First-principles data

With rev-vdW-DF2//r2SCAN+rVV10, we obtain for the etch step *AlF + *F → AlF2(g) (the Al is an adatom, and takes F from the terrace) on Al(111) with 8.2 F per nm² on its terrace (1.10 nm² cell) (remark: not checked against measurements; other bonds change too; the open-shell product is less sure) a desorption energy of the gaseous product of 2.67 eV and a desorption energy of the gaseous product (from its lowest adsorbed form found) of 1.74 eV.